Computed values

An Ir atom (bonded to 6 O) of intact adsorbed Ir(acac)3 on clean Ir(111) (adsorbate coverage of 0.63 per nm²) was studied in PBEsol ΔSCF on r2SCAN+rVV10 geometries (remark: its lab check passed, but had no case like this; less sure for a transition metal in a compound), where its Ir 4f7/2 binding energy (referenced to the Fermi level, calibrated to one measured line) equals 61.59 eV and its EB(Ir 4f7/2) − EB(substrate Ir 4f7/2) equals 0.78 eV.

A Zn atom (bonded to 4 O; 3.82 Å from the defect) at an O vacancy holding one H (charge +1; as H on metal; the missing O was bonded to 3 Ga and 1 Zn; nearest metals Ga at 1.8 Å, Ga at 2.0 Å, Ga at 2.4 Å, Zn at 2.6 Å and Ga at 3.6 Å) in amorphous multicomponent oxide with In, Ga and Zn cations in a mole ratio of 1:4:1 was studied in r2SCAN (remark: such values missed their lab check; a learned potential made the glass), where its ⁶⁷Zn NQCC (C_Q) equals -29.6 MHz and its quadrupolar asymmetry parameter ηQ equals 0.59.